Calculated properties

1. (101̄0)-oriented 180° wall in LiTaO₃ (R3c), X domain wall under a biaxial strain of -3% normal to the polar axis: DFT (PBEsol) wall width 2ξ of a tanh profile 1.8 Å